Computed values

Pt at the (10-12)[1-210] symmetric tilt grain boundary in hcp Ru, most stable site, one solute atom per 0.69 nm²; DFT (r2SCAN); solute-to-nearest-Ru distance for the Pt solute 2.60 angstrom; Q_Bader(Pt solute) -0.54 e; volume of the Voronoi polyhedron around the Pt solute 15.2 Å3